| Formula | Space group | Theory | Bulk modulus [GPa] |
|---|---|---|---|
| Hf₄ZrCN₄ | Imm2, no. 44 | PET-MAD-S 1.6 (machine-learned potential) | 217 |